Computed values

formula, space group, system, theory, remark, result
cesium gold arsenide (Cs3Au3As2), Cmce, -, HSE, -, calculated electronic band gap 1.86 eV
Li3SF, P63/mmc, -, r²SCAN, -, ρ_calc 1.74 g cm⁻³; decomposition energy ΔEd (compound minus competing phases) 86 meV per atom; energy of cohesion 3.80 eV atom⁻¹
cesium rubidium bismuth hydride (Cs2Rb2BiH), Cmc2_1, "gap: HSE06, wavelength: 589, thickness: 500", r²SCAN+rVV10 with independent particles and HSE06's gap, -, ε∞ (IPA) 6.44
potassium vanadium oxide (KV3O6), P1, -, r²SCAN+U, the magnetic order is undecided, net magnetization 0.40 μ_B/atom
niobium indium carbide (Nb2InC), P-3m1, -, r²SCAN, -, mean atomic volume 16.2 Å^3/atom
ordered In0.5Ga0.5S, P-6m2, -, rev-vdW-DF2, -, calculated direct band gap 0.91 eV
copper cobalt manganese oxide (CuCo2Mn3O8), P-1, -, r²SCAN, -, ρ_calc 5.46 g cm⁻³; decomposition energy ΔEd (compound minus competing phases) 43 meV per atom; energy of cohesion 4.91 eV atom⁻¹; total DOS at the Fermi energy 0.09 per eV per atom
Cs2NiSnF6, Fm-3m, -, r²SCAN+U, -, max. atomic moment 1.75 μB; saturation magnetisation μ_0M_s 0.00 T; energy of the lowest non-ferromagnetic order relative to the ferromagnetic state -5 meV per magnetic atom